Computed values

| formula | symmetry | theory | compression modulus [GPa] |
|---|---|---|---|
| Nb2GaAl3 | R-3m | PET-MAD-S 1.6 (machine-learned potential) | 143 |
| PuIn2 | Fd-3m | PBEsol | 64 |